According to rev-vdW-DF2, substitutional B at the Ti site 0.8 Å below the Si/Ti-terminated TiSi(210) surface (cell axes ordered b < c < a, B displaced from the lattice site after relaxation) (remark: this method missed its lab check on pure metals) has a reaction energy of B-for-Ti substitution by BH₃ gas, with 3/2 H₂(g) and solid Ti as by-products of 1.99 eV and an E_seg (vs. equivalent site 5.1 Å deep, negative when this site is preferred) of -0.67 eV.
At the r²SCAN+rVV10 on rescaled rev-vdW-DF2 geometries level, substitutional Ga at the Ni site 1.4 Å below the Al-terminated NiAl(100) surface (remark: the same calculation in rev-vdW-DF2 missed its lab check on pure metals; the clean slab may be magnetic; run without spin, though it may be magnetic; metastable, as the impurity lies over 1 eV lower away from the site) shows a Ga_Ni defect formation energy with chemical potentials from gas-phase GaH₃ minus 3/2 H₂ for Ga and the ferromagnetic elemental solid for Ni of 0.40 eV.
According to BEEF-vdW on rescaled rev-vdW-DF2 geometries, Ir substituting for one Si atom at a depth of 0.5 Å in Si/Ti-terminated C54-TiSi₂(131) (off-site relaxation of Ir, indices for a cell with a < b < c) (remark: the same calculation in rev-vdW-DF2 missed its lab check on pure metals; metastable, as a structure with a displaced host atom lies lower) has an Ir-for-Si substitution energy vs. solid iridium and silicon of -0.12 eV and an E_seg (vs. equivalent site 4.6 Å deep, negative when this site is preferred) of -1.15 eV.
According to RPBE on rescaled rev-vdW-DF2 geometries, Sc in place of one Ni atom 4.0 Å below the Ni/Si-terminated NiSi(111) surface (axes b < a < c) (remark: the same calculation in rev-vdW-DF2 missed its lab check on pure metals; metastable, as a structure with a displaced host atom lies lower) has a substitution energy of Sc for Ni relative to solid Sc and ferromagnetic bulk Ni of 1.75 eV.
According to rev-vdW-DF2, H in place of one Rh atom 0.5 Å below the Si-terminated MnP-type RhSi(011) surface (axes b < a < c, H sits at the side of the vacancy, whose formation is included) (remark: this method missed its lab check on pure metals; metastable, as the impurity lies lower away from the site) has an E_subst(H_Rh) relative to ½ H₂(g) and Rh(s) of 1.87 eV and an E_seg (vs. equivalent site 3.3 Å deep, negative when this site is preferred) of -0.85 eV.
According to BEEF-vdW on rescaled rev-vdW-DF2 geometries, substitutional Rh on one Si site 1.9 Å below the Si-terminated NbSi₂(101̄2) surface (remark: the same calculation in rev-vdW-DF2 missed its lab check on pure metals) has a Rh-for-Si substitution energy vs. solid rhodium and silicon of 0.91 eV and an E_seg (vs. equivalent site 4.1 Å deep, negative when this site is preferred) of -0.48 eV.
According to rev-vdW-DF2, a single hydrogen solute atom on a substitutional site 2.2 Å below the (0001) surface of titanium (H displaced to one side of the vacant site, energy includes forming the vacancy) (remark: this method missed its lab check on pure metals; magnetic, but relaxed without spin; a whole plane shifted sideways, so it may depend on the slab's size; metastable, as a structure with a displaced host atom lies over 1 eV lower) has an E_subst(H_Ti) relative to ½ H₂(g) and Ti(s) of 1.17 eV and an E_seg (vs. equivalent site 4.5 Å deep, negative when this site is preferred) of -0.14 eV.
According to rev-vdW-DF2, a single zirconium solute atom on a substitutional site 5.4 Å below the (100) surface of copper (remark: this method missed its lab check on pure metals) has a Zr-for-Cu substitution energy vs. solid zirconium and copper of 0.30 eV.
According to RPBE on rescaled rev-vdW-DF2 geometries, substitutional Sc at the Ti site 4.0 Å below the Al-terminated Al₃Ti(110) surface (remark: the same calculation in rev-vdW-DF2 missed its lab check on pure metals) has a Sc-for-Ti substitution energy vs. solid scandium and titanium of 0.21 eV.
At the DFT-r2SCAN level, Si-for-W substitution in amorphous Ni₅₅W₄₅ (mean of the per-site values) (remark: not checked against measurements; a learned potential made the glass; only 1 site gave a value) shows an E_sub with μ_Si and μ_W set to the bulk elements of -0.79 eV.
At the RPBE on rescaled rev-vdW-DF2 geometries level, the RuAl(110) slab with one Zn atom substituted at the Al site 2.1 Å below its Al/Ru-terminated surface (remark: the same calculation in rev-vdW-DF2 missed its lab check on pure metals) shows a Zn-for-Al substitution energy vs. solid zinc and aluminum of 1.66 eV and an E_seg (vs. equivalent site 4.2 Å deep, negative when this site is preferred) of 0.00 eV.
At the BEEF-vdW on rescaled rev-vdW-DF2 geometries level, a ferromagnetic Ni(100) slab with one As-for-Ni substitution 3.4 Å below the surface (remark: the same calculation in rev-vdW-DF2 missed its lab check on pure metals) shows an As_Ni defect formation energy with chemical potentials from gas-phase AsH₃ minus 3/2 H₂ for As and the ferromagnetic elemental solid for Ni of -1.15 eV and an E_seg (vs. equivalent site 5.2 Å deep, negative when this site is preferred) of 0.02 eV.
According to rev-vdW-DF2, substitutional S at the Co site 4.1 Å below the Al/Co-terminated CoAl(110) surface (remark: this method missed its lab check on pure metals) has a substitution energy with S referenced to gas-phase H₂S minus H₂ and Co to ferromagnetic bulk Co of 2.62 eV.
According to RPBE on rescaled rev-vdW-DF2 geometries, a single iridium solute atom on a substitutional site 3.1 Å below the (100) surface of tungsten (remark: the same calculation in rev-vdW-DF2 missed its lab check on pure metals) has an Ir-for-W substitution energy vs. solid iridium and tungsten of 0.91 eV and an E_seg (vs. equivalent site 4.6 Å deep, negative when this site is preferred) of 0.41 eV.
At the rev-vdW-DF2 level, Ru in place of one Si atom in the top plane of the Si/Ti-terminated Ti5Si3(0001) surface (remark: this method missed its lab check on pure metals) shows a Ru-for-Si substitution energy vs. solid ruthenium and silicon of 1.16 eV.
At the RPBE on rescaled rev-vdW-DF2 geometries level, In_Mo defect at a depth of 2.3 Å in Mo/Si-terminated tetragonal MoSi₂(110) (remark: the same calculation in rev-vdW-DF2 missed its lab check on pure metals) shows a reaction energy of In-for-Mo substitution by InH₃ gas, with 3/2 H₂(g) and solid Mo as by-products of 2.73 eV and an E_seg (vs. equivalent site 4.6 Å deep, negative when this site is preferred) of -0.68 eV.